We ran r2SCAN+rVV10 on calcium bromide iodide in C2/m, #12 and found that its ρ_calc is 3.41 g/cc and its cohesive energy per atom is 3.77 eV/atom.

Experimentally, Mg(ClO4)2 (P21/c) has a density of 2.6 g/cm³ (given as specific gravity). When magnesium perchlorate in C2/m, #12 is calculated with r²SCAN, the ρ_calc is 2.43 g/cc, the formation energy with respect to competing phases is 86 meV atom⁻¹ and the cohesive energy per atom is 2.98 eV/atom.

We ran r²SCAN on CoGa2Ge in P4_2/mnm, #136 and found that its ρ_calc is 7.24 g/cc, its cohesive energy per atom is 3.56 eV/atom and its DOS at EF is 0.53 per eV per atom.

We ran GGA-PBEsol on NbO8TiW2 in Cm, #8 and found that its ρ_calc is 8.08 g/cc and its DOS at EF is 0.29 per eV per atom.